First-principles data

According to DFT-PBE, a (11-20) film of GeTe (about 13 Å thick) has a conduction band minimum below the vacuum level of 4.10 eV. At the DFT (LDA) level, a sheet of rhombohedral TaNbMo2O11 [R3m] (2 ML) (remark: doubtful) shows a conduction band minimum below the vacuum level of 6.55 eV. According to DFT (LDA), the (010) surface of Pb2O3 [P21/c] (5.8 Å film) has a conduction band minimum below the vacuum level of 4.66 eV. At the DFT-PBE level, the (11-20) face of rhombohedral K2ClBr [R-3m] (t_film = 6.8 Å) shows a conduction band minimum below the vacuum level of 1.62 eV. At the r2SCAN+rVV10 level, a sheet of monoclinic Sn2SSe [P2_1/m] (1L nanosheet) shows a conduction band minimum below the vacuum level of 3.35 eV. According to DFT-PBE, the (11-20) surface of InGaNAs [R3m] (3.8 Å film) has a conduction band minimum below the vacuum level of 3.75 eV. At the optB88-vdW level, the (010) face of orthorhombic InGa2P3 [Imm2] (t_film = 5.9 Å) shows a conduction band minimum below the vacuum level of 5.13 eV. At the DFT-PBEsol level, the (110) face of chalcopyrite MgSiN2 (t_film = 9.8 Å) shows a conduction band minimum below the vacuum level of 2.73 eV. At the HSE06@PBE level, the (001) face of low cristobalite (SiO2) (t_film = 8.8 Å) shows a conduction band minimum below the vacuum level of 3.92 eV. In the lab, SiO2 (amorphous) shows an electron affinity of 0.9 eV (300 K, approximate). At the DFT (LDA) level, the (100) face of orthorhombic ZnGeN2 (t_film = 5.4 Å) shows a conduction band minimum below the vacuum level of 4.24 eV. At the DFT-PBEsol level, the (10-10) face of hexagonal NaBaP [P-62m] (t_film = 20.4 Å) shows a conduction band minimum below the vacuum level of 1.77 eV. At the DFT-r2SCAN level, the (10-10) face of hexagonal HgZnS2 [P6_3mc] (t_film = 3.4 Å) shows a conduction band minimum below the vacuum level of 3.96 eV. According to PBE0@PBE, a sheet of monoclinic SnGeS4 [P2/m] (3 ML) has a conduction band minimum below the vacuum level of 5.08 eV. At the r2SCAN+rVV10 level, a sheet of monoclinic HfTiS2Se2 [Pm] (1L nanosheet) shows a conduction band minimum below the vacuum level of 5.50 eV. According to HSE06@PBE, the (010) face of monoclinic Ga3AlAs3Sb [Cm] (t_film = 4.1 Å) has a conduction band minimum below the vacuum level of 3.42 eV. According to HSE03, the (110) face of InSb (t_film = 4.7 Å) has a conduction band minimum below the vacuum level of 3.61 eV. In the lab, it shows an electron affinity of 4.59 eV (single crystal, (110) face, photoelectric threshold minus gap).